Simulation summary

formula & space group & case & functional & remark & result & measured \\
\hline
MoRuAl & I4mm & - & r2SCAN & - & resistivity at 300 K 15.1 μΩ cm & - \\
Cu3AsSe4 & P-43m & at p = 1 GPa & r2SCAN & - & lowest optical phonon at the zone centre (negative if imaginary) 60.94 cm⁻¹ & - \\
MgTi2Rh3 & P4/mmm & - & PET-OMat-S (machine-learned potential) & - & elastic constant C44 62.83 GPa; Poisson's ratio (Hill average) 0.373; longitudinal speed of sound in a polycrystal 4.952 km/s; transverse speed of sound in a polycrystal 2.229 km/s; elastic Debye temperature 302.6 K & - \\
Ba3Sr3As4P2 & P-62m & - & LDA & doubtful: it includes the strain energy of another functional's geometry & formation energy -1.16 eV per atom & - \\
CdAt2 & R-3m & at p = 1 GPa & r2SCAN+SOC & - & calculated smallest direct gap 1.183 eV & - \\
Li2MnSnSe4 & I-4 & -1.5% (001) biaxial strain & TASK & - & largest spin moment on one atom 4.523 μB & - \\
Cs2VI3F & Immm & +2% uniaxial strain along [010] & LDA & - & density of states within about 0.2 eV of the Fermi level 0.456 states/eV per atom; spin polarisation near the Fermi level 100 %; largest spin moment on one atom 2.903 μB & - \\
Co4NbV3 & I4/mmm & - & SOGGA & - & density of states within about 0.4 eV of the Fermi level 1.171 states/eV per atom; energy of mixing from CoV and CoNb in the P4/mmm structure 30.96 meV/atom & - \\
Pt2Au & I4/mmm & - & PBEsol & - & lowest optical phonon at the zone centre (negative if imaginary) 86.58 cm⁻¹ & - \\
ZnS & P3m1 & -1% (10-10) biaxial strain & HSE06 & - & calculated smallest direct gap 3.356 eV; energy relative to the unstrained cell 1.707 meV/atom; mean in-plane stress, positive in tension -1.377 GPa & unstrained ZnS (sphalerite, F-43m): band gap = 3.6 eV \\
Pb2SnS2Te & P-3m1 & - & MACE-MPA-0 (machine-learned potential) & - & lowest optical phonon at the zone centre (negative if imaginary) -33.26 cm⁻¹ & - \\
RbNaMgO2 & C2/c & at p = 10 GPa & r2SCAN & - & static dielectric constant 8.1 & - \\
SrCr2Sb2 & P-3m1 & - & HSE06 & - & formation energy -0.50 eV per atom & - \\
Al6Ge5 & R-3c & - & r2SCAN & without LO-TO splitting & highest zone-center phonon frequency 345 cm⁻¹ & - \\
InAl5AsSb5 & P3m1 & -1.5% (11-20) biaxial strain & TM & - & energy relative to the unstrained cell 4.498 meV/atom; mean in-plane stress, positive in tension -1.675 GPa & - \\
In2SnPb & I-4m2 & -2% strain applied along the [010] axis & SOGGA & doubtful & mean Fermi velocity 9.918 10⁵ m/s & - \\